First-principles data

According to transition-state theory on rev-vdW-DF2//r2SCAN+rVV10 (no better than guessing on published processes), the initial uptake of MoO2Cl2 with no inhibitor on bare molybdenum (Mo(110)) versus amorphous HfO₂ with F at 6.7 per nm² (precursor pressure of 10 Pa) (remark: this method missed its lab check on sticking probabilities; first steps on ideal surfaces, not a film's selectivity; one patch of a glass that a learned potential made; the limits are for a further step that takes 1 s or no time; the slab has a lower form; this approach missed its lab check on selectivity; uptake on Mo(110) may be too high) has a lower bound on log10[r(Mo(110))/r(fluorinated HfO₂)] at 250 °C of 0.9, a lower bound on log10[r(Mo(110))/r(fluorinated HfO₂)] at 400 °C of 1.8, a lower bound on log10[r(Mo(110))/r(fluorinated HfO₂)] at 550 °C of 2.3, a log10 uptake-rate ratio Mo(110) / fluorinated HfO₂, upper limit, at 250 °C of 3.4, a log10 uptake-rate ratio Mo(110) / fluorinated HfO₂, upper limit, at 400 °C of 6.5 and a log10 uptake-rate ratio Mo(110) / fluorinated HfO₂, upper limit, at 550 °C of 8.4.